Compound & Symmetry & System & Theory & Result & experiment \\
\hline
zinc-blende GeSi & - & - & r2SCAN+rVV10 & volumetric mass density 3.95 g/cm³; decomposition energy ΔE$_{d}$ (compound minus competing phases) 13 meV atom⁻¹; cohesive energy of the solid 4.43 eV atom⁻¹ & - \\
BaCaV2O7 & P21/c & - & r2SCAN+U & volumetric mass density 3.63 g/cm³; decomposition energy ΔE$_{d}$ (compound minus competing phases) 1 meV atom⁻¹ & - \\
BiPd$_{3}$O$_{6}$ & #65 & - & DFT (r2SCAN) & volumetric mass density 8.36 g/cm³; decomposition energy ΔE$_{d}$ (compound minus competing phases) 34 meV atom⁻¹; cohesive energy of the solid 3.85 eV atom⁻¹; total DOS at the Fermi energy 0.24 per eV per atom & - \\
BaNi$_{12}$B$_{6}$ & #166 & - & DFT (r2SCAN) & volumetric mass density 7.62 g/cm³; decomposition energy ΔE$_{d}$ (compound minus competing phases) -30 meV atom⁻¹; cohesive energy of the solid 5.32 eV atom⁻¹; total DOS at the Fermi energy 0.47 per eV per atom & - \\
U$_{2}$Tc & #65 & - & DFT (r2SCAN) & volumetric mass density 16.93 g/cm³; decomposition energy ΔE$_{d}$ (compound minus competing phases) 141 meV atom⁻¹; cohesive energy of the solid 5.70 eV atom⁻¹; total DOS at the Fermi energy 1.54 per eV per atom & - \\
Ba$_{4}$Pd$_{3}$ & #220 & - & DFT (r2SCAN) & volumetric mass density 6.10 g/cm³; decomposition energy ΔE$_{d}$ (compound minus competing phases) 19 meV atom⁻¹; cohesive energy of the solid 3.43 eV atom⁻¹; total DOS at the Fermi energy 0.41 per eV per atom & - \\
La$_{8}$Ir$_{24}$GaAl$_{15}$ & #35 & - & DFT (r2SCAN) & volumetric mass density 12.24 g/cm³; decomposition energy ΔE$_{d}$ (compound minus competing phases) 44 meV atom⁻¹; cohesive energy of the solid 6.30 eV atom⁻¹; total DOS at the Fermi energy 0.56 per eV per atom & - \\
Nb$_{4}$Rh$_{4}$P$_{4}$H & #6 & NM calculation & DFT (r2SCAN) & volumetric mass density 8.70 g/cm³; cohesive energy of the solid 5.69 eV atom⁻¹; total DOS at the Fermi energy 0.506 per eV per atom & - \\
Cd2Zn2Te3Se & C2 & - & r2SCAN+rVV10 & volumetric mass density 5.73 g/cm³; decomposition energy ΔE$_{d}$ (compound minus competing phases) 23 meV atom⁻¹; cohesive energy of the solid 2.61 eV atom⁻¹ & - \\
BiTaO$_{4}$ (bismuth tantalate) & #60 & - & DFT (r2SCAN) & volumetric mass density 8.83 g/cm³; decomposition energy ΔE$_{d}$ (compound minus competing phases) 31 meV atom⁻¹; cohesive energy of the solid 6.00 eV atom⁻¹ & BiTaO4 (phase not stated): density 9.149 g/cm³ (from XRD lattice parameters) \\
B-Nb2O5 & C2/c & - & DFT (r2SCAN) & volumetric mass density 5.22 g/cm³; decomposition energy ΔE$_{d}$ (compound minus competing phases) -75 meV atom⁻¹; cohesive energy of the solid 6.76 eV atom⁻¹ & density 5.29 g/cm³ (B, X-ray); Nb2O5 (phase not stated): cohesive energy 6.85 eV per atom (atomization enthalpy at 298 K, from measured heats, thermochemical cycle) \\
InGe$_{2}$Te$_{3}$ & #71 & - & r2SCAN+rVV10 & volumetric mass density 6.49 g/cm³; decomposition energy ΔE$_{d}$ (compound minus competing phases) 92 meV atom⁻¹; cohesive energy of the solid 3.16 eV atom⁻¹; total DOS at the Fermi energy 0.38 per eV per atom & - \\
RaGaAlSe$_{4}$ & #125 & - & r2SCAN+rVV10 & volumetric mass density 5.07 g/cm³; decomposition energy ΔE$_{d}$ (compound minus competing phases) 6 meV atom⁻¹; cohesive energy of the solid 4.11 eV atom⁻¹ & - \\
ZrReFe & #38 & - & DFT (r2SCAN) & volumetric mass density 11.37 g/cm³; decomposition energy ΔE$_{d}$ (compound minus competing phases) 21 meV atom⁻¹; cohesive energy of the solid 6.26 eV atom⁻¹; total DOS at the Fermi energy 0.63 per eV per atom & - \\
Zr$_{16}$GeSi$_{7}$ & #97 & - & DFT (r2SCAN) & volumetric mass density 6.14 g/cm³; decomposition energy ΔE$_{d}$ (compound minus competing phases) 0 meV atom⁻¹; cohesive energy of the solid 6.14 eV atom⁻¹; total DOS at the Fermi energy 0.43 per eV per atom & - \\
Y16Mo15O46(SO2) & P1 & - & r2SCAN+U & volumetric mass density 6.10 g/cm³; decomposition energy ΔE$_{d}$ (compound minus competing phases) 74 meV atom⁻¹ & - \\
beta-diniobium carbide & #162 & - & DFT (PBEsol) & volumetric mass density 7.97 g/cm³; decomposition energy ΔE$_{d}$ (compound minus competing phases) 9 meV atom⁻¹; total DOS at the Fermi energy 0.39 per eV per atom & Nb2C (β, hexagonal): density 7.85 g/cm³ (X-ray density) \\
MnMo$_{3}$Sb$_{4}$O$_{4}$F$_{36}$ & #1 & - & r2SCAN+rVV10 & volumetric mass density 3.91 g/cm³; decomposition energy ΔE$_{d}$ (compound minus competing phases) 38 meV atom⁻¹; cohesive energy of the solid 4.03 eV atom⁻¹ & - \\
CuZn$_{2}$InS$_{4}$ & #31 & - & DFT (r2SCAN) & volumetric mass density 4.45 g/cm³; decomposition energy ΔE$_{d}$ (compound minus competing phases) 8 meV atom⁻¹; cohesive energy of the solid 3.43 eV atom⁻¹ & - \\
CuHf7Zr8O32 & I-42m & - & DFT (r2SCAN) & volumetric mass density 7.99 g/cm³; decomposition energy ΔE$_{d}$ (compound minus competing phases) 88 meV atom⁻¹; cohesive energy of the solid 7.33 eV atom⁻¹ & - \\
ZrNiAl-type LaPtSn & - & - & DFT (r2SCAN) & volumetric mass density 10.48 g/cm³; decomposition energy ΔE$_{d}$ (compound minus competing phases) -69 meV atom⁻¹; cohesive energy of the solid 5.43 eV atom⁻¹; total DOS at the Fermi energy 0.27 per eV per atom & - \\
AlTa$_{2}$O$_{6}$ & #136 & - & DFT (r2SCAN) & volumetric mass density 8.36 g/cm³; decomposition energy ΔE$_{d}$ (compound minus competing phases) 34 meV atom⁻¹; cohesive energy of the solid 7.13 eV atom⁻¹ & - \\
TlNi$_{3}$S$_{3}$ & #176 & - & DFT (r2SCAN) & volumetric mass density 6.09 g/cm³; decomposition energy ΔE$_{d}$ (compound minus competing phases) 25 meV atom⁻¹; cohesive energy of the solid 4.00 eV atom⁻¹; total DOS at the Fermi energy 0.11 per eV per atom & - \\
CaIn & #221 & - & r2SCAN+rVV10 & volumetric mass density 4.62 g/cm³; cohesive energy of the solid 3.01 eV atom⁻¹; total DOS at the Fermi energy 0.42 per eV per atom & - \\